1. C2/m Ga2O3(100)/F-43m BeTe(110) heterointerface: r²SCAN+rVV10 with HSE06 band edges valence band lineup (film measured from the substrate) -3.36 eV, conduction band lineup (film measured from the substrate) -1.58 eV
2. Fm-3m PbF2(111)/R-3m Sb2Te2Se(0001) heterointerface: r²SCAN+rVV10 with HSE06 band edges valence band lineup (film measured from the substrate) -2.56 eV, conduction band lineup (film measured from the substrate) 2.66 eV
3. F-43m AlSb(110)/R-3m RbTmO2(10-14) heterointerface: r²SCAN+rVV10 with HSE06 band edges (remark: 4f levels left out) valence band lineup (film measured from the substrate) 2.17 eV, conduction band lineup (film measured from the substrate) -1.40 eV
4. Cmcm Sr2Ta2O7(010) on Cmc21 Sr2Nb2O7(010): r²SCAN+rVV10 with HSE06 band edges valence band lineup (film measured from the substrate) 0.0707 eV, conduction band lineup (film measured from the substrate) 0.376 eV
5. R-3c AlF3(01-12)/P42/nmc HfO2(100) heterointerface: r²SCAN+rVV10 with HSE06 band edges valence band lineup (film measured from the substrate) -7.02 eV, conduction band lineup (film measured from the substrate) -2.58 eV
6. F-43m BeTe(110)/Pnma LaCrO3(100) heterointerface: r²SCAN+rVV10 with HSE06 band edges valence band lineup (film measured from the substrate) 2.74 eV, conduction band lineup (film measured from the substrate) 0.716 eV
7. P3221 SiO2(01-11)/P42/mnm MnF2(100) heterointerface: r²SCAN+rVV10 with HSE06 band edges valence band lineup (film measured from the substrate) -2.27 eV, conduction band lineup (film measured from the substrate) 0.781 eV
8. Fm-3m MgO(100)/C2/m As2Te3(100) heterointerface: r²SCAN+rVV10 with HSE06 band edges valence band lineup (film measured from the substrate) -1.43 eV, conduction band lineup (film measured from the substrate) 4.60 eV
9. Fm-3m NaF(100) on Fd-3m ZnAl2S4(100): r²SCAN+rVV10 with HSE06 band edges valence band lineup (film measured from the substrate) -2.77 eV, conduction band lineup (film measured from the substrate) 2.66 eV
10. R-3m Sr3V2O8(0001)/R-3m Ba3V2O8(0001) heterointerface: r²SCAN+rVV10 with HSE06 band edges valence band lineup (film measured from the substrate) 0.209 eV, conduction band lineup (film measured from the substrate) 0.0995 eV
11. P63mc CdS(11-20)/Pm-3m CsPbF3(110) heterointerface: r²SCAN+rVV10 with HSE06 band edges valence band lineup (film measured from the substrate) -0.949 eV, conduction band lineup (film measured from the substrate) -1.52 eV
12. F-43m InP(110)/F-43m BeSe(110) heterointerface: r²SCAN+rVV10 with HSE06 band edges valence band lineup (film measured from the substrate) 0.794 eV, conduction band lineup (film measured from the substrate) -1.16 eV
13. P4/nmm SnO(001)/I4/mcm Ba3SiO5(001) heterointerface, lattice match 2: r²SCAN+rVV10 with HSE06 band edges valence band lineup (film measured from the substrate) 2.21 eV, conduction band lineup (film measured from the substrate) -2.49 eV
14. Fm-3m CaO(100) on R-3c Ba3W2O9(11-20): r²SCAN+rVV10 with HSE06 band edges valence band lineup (film measured from the substrate) 0.985 eV, conduction band lineup (film measured from the substrate) 1.37 eV
15. Fm-3m LiI(100)/Pbcn Rh2S3(100) heterointerface: r²SCAN+rVV10 with HSE06 band edges valence band lineup (film measured from the substrate) -1.63 eV, conduction band lineup (film measured from the substrate) 2.19 eV
16. Fm-3m CaS(100)/P63/mmc BN(0001) heterointerface: r²SCAN+rVV10 with HSE06 band edges valence band lineup (film measured from the substrate) 1.45 eV, conduction band lineup (film measured from the substrate) -0.670 eV